| formula | space group | system | method | E_vac − E_CBM [eV] | measured |
|---|---|---|---|---|---|
| Sb2Se3 | Pnma | sheet, 3-layer | HSE06@PBE | 4.0 | Sb2Se3 (Pnma): electron affinity 4.15 eV |